Simulation summary

At the PBE level, MnAu2 (I4/mmm) shows a volume of 16.9 Å³ per atom.
At the rev-vdW-DF2 level, WMoSeTe3 (P3m1) (-3% isotropic strain within the (0001) plane) shows a volume of 23.0 Å³ per atom.
According to GFN1-xTB (tight binding), Si2GeN4 (P21/m) (ε_[100] = +1%, uniaxial) has a hole mass (harmonic mean over directions) of 2.061 m_e, an energy relative to the unstrained cell of 0.658 meV/atom and a uniaxial stress, positive in tension of 1.788 GPa.
Measurements on Ta2O5 (phase not stated) find a band gap of 4.0 eV (approximate). According to PBEsol, Ta2O5 (Pmm2) has a calculated band gap of 1.98 eV.
According to PBEsol, Cs4ZnHgCl8 (Pm) has a volume of 34.2 Å³ per atom.
At the rev-vdW-DF2 level, InAlB2N4 (P3m1) shows a calculated band gap of 0.00 eV.
Measurements on unstrained CuI (γ, F-43m) find a hole mass of 1.4 m_e. At the RPBE+U level, marshite (copper monoiodide) (ε_biax = +2% in the (111) plane, all other strains zero) shows a hole mass (harmonic mean over directions) of 0.569 m_e, an energy relative to the unstrained cell of 4.475 meV/atom and a mean in-plane stress, positive in tension of 1.172 GPa.
At the PBEsol level, Al2GaBAs4 (P-42m) shows a lattice constant a of 5.444 Å, a lattice constant c of 5.484 Å, a density of 4.436 g/cm³, a mean distance to the nearest neighbour of 2.259 Å, a shortest distance from B to its first shell of neighbours of 2.149 Å and a longest distance from B to its first shell of neighbours of 2.149 Å.
At the MACE-MPA-0 (machine-learned potential) level, WMo7Ir5Pt3 (Pm) shows a bulk modulus of 323 GPa.
At the GFN1-xTB (tight binding) level, NbMoS3 (P21/m) (+1.5% [001]/[010] shear strain) shows a calculated band gap of 0.00 eV.
According to HSE06@PBE, InGa2P3 (Cmc21) (uniaxial strain ∥ [100]: +2%, transverse dimensions constant) has a calculated band gap of 1.69 eV.
According to PET-OMAD-S (machine-learned potential), YNiC2 (Amm2) (ε_biax = -3% in the (001) plane, all other strains zero) has an energy relative to the unstrained cell of 26.35 meV/atom and a mean in-plane stress, positive in tension of -12.39 GPa.
At the rev-vdW-DF2 level, Sn4SSe2Te (Pmmm) (+2.25% shear strain between [001] and [010]) shows a calculated band gap of 0.00 eV.
At the PBE+D3(BJ) level, InAlS3 (Cm) (ε_[010] = -3%, uniaxial) shows a static permittivity of 21.4.
At the r2SCAN+D3(BJ) level, Hg2Cd4Se3Te3 (P3m1) shows a bulk modulus of 47 GPa.
At the WC level, Mg2CdZn3Se6 (P3m1) (-1% isotropic strain within the (11-20) plane) shows a calculated band gap of 1.17 eV.